[DFT (PBEsol)] tetragonal Ti2Fe4GeSi in #123, (110) surface plane, non-spin-polarized: E_surf = 3.31 J m-2